DFT results

LiLaSn2 intermetallic in Cmcm, orthorhombic; HSE03; average DOS within approximately ±0.2 eV of the Fermi level 0.254 states/eV per atom
Sr2PdIn2Sn4 intermetallic in I4/mmm, tetragonal, (101) surface plane, 5.7-Å-thick slab; r²SCAN; average DOS within approximately ±0.2 eV of the Fermi level 0.348 states/eV per atom
Ru2CuAl6 in C2/m, (100) surface, 12.5 Å film; r²SCAN; average DOS within approximately ±0.2 eV of the Fermi level 0.360 states/eV per atom
Co2AgSn4 intermetallic in R-3m, rhombohedral; BEEF-vdW; average DOS within approximately ±0.2 eV of the Fermi level 0.547 states/eV per atom
manganese cobalt oxide MnCoO4 in C2/m, monoclinic; rVV10 (remark: doubtful); average DOS within approximately ±0.2 eV of the Fermi level 0.442 states/eV per atom; spin polarization near the Fermi level 94.05 %; shear modulus (VRH average) 43.96 GPa; modulus of elasticity (Hill average) 111.2 GPa; largest atomic spin magnetic moment 2.490 μB; ν_H 0.264
Ru4RhAl5 intermetallic in P4/mmm, tetragonal; r2SCAN+SOC; average DOS within approximately ±0.2 eV of the Fermi level 0.631 states/eV per atom
cobalt antimonide Co2Sb3 in R-3c, rhombohedral, (10-11) surface plane, 10.5-Å-thick slab; GGA-PBEsol; average DOS within approximately ±0.2 eV of the Fermi level 0.889 states/eV per atom
Ir5Pt intermetallic in P4/mmm, tetragonal, (101) surface plane, 10.6-Å-thick slab; HSE; average DOS within approximately ±0.2 eV of the Fermi level 0.781 states/eV per atom
CaLaPd4Ga2 intermetallic in P-6m2, hexagonal, (11-20) surface plane, 8.7-Å-thick slab; r²SCAN; average DOS within approximately ±0.2 eV of the Fermi level 0.533 states/eV per atom
nickel silicide Ni3Si in I4/mmm, tetragonal, (100) surface plane, 3.5-Å-thick slab; TASK; average DOS within approximately ±0.2 eV of the Fermi level 0.796 states/eV per atom
titanium iridium oxide TiIrO4 in I41md, tetragonal, (110) surface plane, 4.6-Å-thick slab; v2-sregTM; average DOS within approximately ±0.2 eV of the Fermi level 0.824 states/eV per atom
magnesium manganese phosphide MgMnP in P4/nmm, tetragonal, (100) surface plane, 7.4-Å-thick slab; r²SCAN; average DOS within approximately ±0.2 eV of the Fermi level 0.400 states/eV per atom; largest atomic spin magnetic moment 3.386 μB
MgHf2Ir3 intermetallic in P4/mmm, tetragonal, (101) surface plane, 9.0-Å-thick slab; r²SCAN; average DOS within approximately ±0.2 eV of the Fermi level 0.434 states/eV per atom
palladium titanium germanide PdTi2Ge2 in P4/mbm, tetragonal, (100) surface plane, 9.6-Å-thick slab; optB88-vdW; average DOS within approximately ±0.2 eV of the Fermi level 1.035 states/eV per atom
lanthanum indium antimonide La6In2Sb, slab model of the (10-10) surface, about 8 Å thick, orientation given in the ordered crystal's axes, with zinc in place of the outermost indium; GGA-PBEsol; average DOS within approximately ±0.2 eV of the Fermi level 1.671 states/eV per atom
Hf5In3 intermetallic, slab model of the (110) surface, parent-cubic {100} orientation, with a thickness of about 11 Å; r²SCAN; average DOS within approximately ±0.2 eV of the Fermi level 0.930 states/eV per atom
RuIr3 intermetallic in P4/mmm, tetragonal, (110) surface plane, 5.7-Å-thick slab; GGA-PBEsol (remark: doubtful); average DOS within approximately ±0.2 eV of the Fermi level 1.252 states/eV per atom
Pd8Au3 intermetallic, slab model of the (100) surface, t_film ≈ 8 Å, surface ∥ parent {510}_cubic, outermost Pd → Ni; r²SCAN; average DOS within approximately ±0.2 eV of the Fermi level 0.936 states/eV per atom; spin polarization near the Fermi level -24.45 %; largest atomic spin magnetic moment 1.288 μB
Ta5W4Cu intermetallic in P4/mmm, tetragonal, (101) surface plane, 12.6-Å-thick slab; r²SCAN; average DOS within approximately ±0.2 eV of the Fermi level 0.802 states/eV per atom
Ca3Sn intermetallic in P63/m, hexagonal, (10-11) surface plane, 12.4-Å-thick slab; HSEsol; average DOS within approximately ±0.2 eV of the Fermi level 0.423 states/eV per atom
Co4CuGa5 in P4/mmm, (110) surface, 4.0 Å film; r2SCAN+rVV10; average DOS within approximately ±0.2 eV of the Fermi level 0.378 states/eV per atom; largest atomic spin magnetic moment 1.720 μB
Cu2In intermetallic in Cmcm, orthorhombic, (001) surface plane, 10.7-Å-thick slab; r²SCAN; average DOS within approximately ±0.2 eV of the Fermi level 0.327 states/eV per atom
Nb8Ru intermetallic in I4/mmm, tetragonal, (101) surface plane, 6.1-Å-thick slab; HSE; average DOS within approximately ±0.2 eV of the Fermi level 0.782 states/eV per atom
TaNbN in P21/m, (001) surface, 10.8 Å film; vdW-DF3-opt1; average DOS within approximately ±0.2 eV of the Fermi level 0.737 states/eV per atom